Calculated properties

| Crystal | Symmetry | System | lab value | Method | Remark | Result |
|---|---|---|---|---|---|---|
| Pb2HfTiO6 | I4mm | at a pressure of 7.5 GPa | - | r2SCAN | - | cell parameter a 5.613 Å; lattice parameter c 8.078 Å; mass per unit volume 9.613 g/cm3; mean NN distance 2.049 Å; minimum first-shell coordination distance d_min of O 1.841 Å; longest O bond length in the first coordination shell 2.079 Å |
| Ta3NbO10 | Pm | +0.5% uniaxial deformation along [010] | - | PBE | - | calculated minimum direct energy gap 2.273 eV |
| rock-salt MnTe | - | - | a = 6.03 Å (B1, high-temperature modification, stable above 1040 C); MnTe (hexagonal, P63/mmc): density = 6 g/cm³ (298 K) | PBE | not the ground state | mass per unit volume 6.409 g/cm3; mean NN distance 2.870 Å; cell parameter a 5.740 Å; average distance from the Mn site to its 6 nearest neighbors 2.870 Å |
| BeHg2Zn | P21 | -0.5% uniaxial deformation along [001] | - | PBE+D3 | - | DOS within ~0.2 eV of EF 0.274 states/eV per atom |
| InGa3Se3S | P3m1 | at a pressure of 6 GPa | - | r²SCAN+D3(BJ) | - | harmonic average of the effective mass of holes over crystal directions 0.267 m_e |
| Sr6CN2S | P4/mmm | - | - | HSE06 | - | calculated minimum direct energy gap 0.511 eV |
| ZrPCl | P3m1 | - | - | PET-OMat-S+D3(BJ) (machine-learned potential) | - | second-order elastic constant C44 10.16 GPa; Poisson's ratio (Voigt–Reuss–Hill average) 0.239 |
| W2S3Se | P3m1 | - | - | GW (G0W0@LDA) | doubtful | calculated band gap Eg 1.30 eV |
| Pb2GeSi5 | Cmm2 | +1.6% uniaxial deformation along [001] | - | SCAN | doubtful | DOS within ~0.2 eV of EF 0.064 states/eV per atom |
| cubic KCdF3 | Pm-3m | at 3 GPa | - | PBEsol | doubtful | harmonic average of the effective mass of holes over crystal directions 0.926 m_e |
| Zn2BiBr | R3m | - | - | PBE+rVV10L | - | calculated band gap Eg 0.00 eV |
| Ga5Al3N8 | Cm | +0.75% uniaxial deformation along [001] | - | GLLB-SC | - | harmonic average of the effective mass of holes over crystal directions 0.608 m_e |
| As4Se4BrClI2 | - | two-dimensional crystal | - | TPSS | - | IP 5.37 eV |
| CoPd2NiGe4 | Pm | -0.75% uniaxial deformation along [001] | - | LDA | - | longest Ni bond length in the first coordination shell 2.888 Å; average transverse strain 0.263 % |
| Ga3P2As | Cc | -3% biaxial strain in the (001) plane | - | GLLB-SC | - | harmonic average of the effective mass of holes over crystal directions 0.224 m_e |
| NiV2S4 | C2/m | +3.38% shear strain between [100] and [010] | - | optB88-vdW | - | DOS within ~0.2 eV of EF 0.758 states/eV per atom; E_strained − E_unstrained 2.301 meV/atom; shear stress 1.448 GPa |